Simulation summary

Crystal  Case  Theory  Remark  C_Q(¹⁷O) [MHz]  η (EFG)
reduced-density amorphous InGaZnO4 (ρ = 5.53 g cm⁻³)  O atom (bonded to 3 Ga; 2.47 Å from the defect) at an O vacancy (charge 0; the missing O was bonded to 1 In, 1 Ga and 1 Zn; nearest metals Ga at 1.5 Å, Zn at 1.7 Å, In at 2.1 Å, Ga at 2.8 Å and Ga at 3.3 Å)  r²SCAN  such values missed their lab check; a learned potential made the glass  5.43  0.29